Simulation summary

With DFT (r2SCAN), we obtain for hexagonal BaMg<sub>2</sub> (space group P6<sub>3</sub>/mmc, no. 194) a Fermi-level density of states of 0.82 per eV per atom.

Calculations on Zr2TaC2 (space group C2/c) with DFT (r2SCAN) yield a real dielectric function ε<sub>1</sub>(633 nm) of 3.8 and an imaginary part of the relative permittivity at 633 nm of 15.